DFT results

compound  space group  system  theory  volume per atom [Å³/atom]
Fe2Ni3Pd3  Pm  -1.5% biaxial strain in the (001) plane  EAM (force field)  12.6
CuGe2P3  Cc  at 1 GPa  GGA-PBEsol  18.9
LiO3Ru  R-3c  -  GGA-PBEsol  9.5
CuNiPt10  P2/m  -  PET-OMat-S (machine-learned potential)  15.2
Al5As5ScSe  P1  -  GGA-PBEsol  18.6
Ag3TlZrS4  P-43m  +0.5% biaxial strain in the (001) plane  GGA-PBEsol  26.1
C6VZr5  C2/m  -  GGA-PBEsol  12.0
HgK2Rb3Sb2  R-3m  -  GGA-PBEsol  40.9
Y3BiO6  R-3  -  MACE-MPA-0 (machine-learned potential)  16.0
C3Ti2V2  R3m  -2% biaxial strain in the (0001) plane  r²SCAN  10.3
In2Ga3P2Sb3  R3m  -  r²SCAN  27.7
CuAl8  I4/mmm  +1% biaxial strain in the (001) plane  GGA-PBEsol  15.8